{"formula": "Cs2MoOBr5", "sg": "I4mm", "case": "-1.5% biaxial strain in the (001) plane", "xc": "PBEsol", "min. optical phonon freq. at Γ (imag. as negative) [cm^-1]": 10.08}
{"formula": "Mn3ZnC", "sg": "Pm-3m", "case": "-1.2% biaxial strain in the (110) plane", "xc": "MS-B86bl", "average volume per atom [A^3/atom]": 12.1}
{"formula": "HfSi3C4", "sg": "P-4m2", "xc": "RPA@r2SCAN", "enthalpy of formation [eV atom⁻¹]": -0.16}
{"formula": "W2Ru5Ir", "sg": "Amm2, #38", "xc": "PET-OMAD-S (machine-learned potential)", "enthalpy of formation [eV atom⁻¹]": -0.16}
{"formula": "NaCuHgSnSe4", "sg": "I-4, #82", "xc": "HSE06", "calculated electronic band gap [eV]": 0.97}
{"formula": "WGe2", "sg": "I4/mmm, #139", "case": "+2% equibiaxial strain in (001), other strain components zero", "xc": "r2SCAN+rVV10", "density of states within about 0.2 eV of the Fermi energy [states/eV per atom]": 0.190, "average Fermi velocity [10⁵ m/s]": 4.387, "strain energy per atom [meV per atom]": 17.22, "average in-plane stress (tensile positive) [GPa]": 8.833}
{"formula": "KPt2P2", "sg": "I4/mmm, #139", "xc": "PET-MAD-S 1.6 (machine-learned potential)", "min. optical phonon freq. at Γ (imag. as negative) [cm^-1]": 14.26}
{"formula": "Nb2B", "sg": "R-3m, #166", "case": "at the lattice parameters of Zr2B", "xc": "r2SCAN+rVV10+SOC", "density of states within about 0.2 eV of the Fermi energy [states/eV per atom]": 1.118}
{"formula": "PbGe2F6", "sg": "C2/m, #12", "xc": "r²SCAN", "min. optical phonon freq. at Γ (imag. as negative) [cm^-1]": 11.66, "mean electronic dielectric constant ε∞": 3.003, "mean long-wavelength refractive index": 1.733}
{"formula": "In6AlAs7", "sg": "I-4m2, #119", "xc": "HSE06", "calculated electronic band gap [eV]": 0.64}
{"formula": "Mo3WGe8", "sg": "Immm, #71", "xc": "PET-OMAD-S (machine-learned potential)", "average volume per atom [A^3/atom]": 14.8}
{"formula": "ZnAlInTiO6", "sg": "R3, #146", "xc": "LDA", "average volume per atom [A^3/atom]": 10.2}